Calculated properties

compound & space group & functional & remark & result \\
\hline
In2GaAs2Sb & Cm & PET-OMAD-S (machine-learned potential) & without LO-TO splitting & highest-frequency Γ mode without LO–TO splitting 240 cm^-1 \\
Na4LiI5 & R-3m & MACE-MPA-0 (machine-learned potential) & - & bulk elastic modulus 16 GPa \\